Computed values

a free-standing (101) film of 8 cation layers cut from monoclinic (P21/c) ZrO2, with 3 H2O taken up on each face per 42 Å² cell | r²SCAN+rVV10 (remark: not checked against measurements) | relative change in interlayer spacing from the bulk value for cation layers 1 and 2 (layer 1 at the surface, mean of the two faces): -5.1 % | relative change in interlayer spacing from the bulk value for cation layers 2 and 3 (layer 1 at the surface, mean of the two faces): 3.4 % | relative change in interlayer spacing from the bulk value for cation layers 3 and 4 (layer 1 at the surface, mean of the two faces): -0.3 % | relative change in interlayer spacing from the bulk value for cation layers 4 and 5 (layer 1 at the surface, mean of the two faces): 1.6 %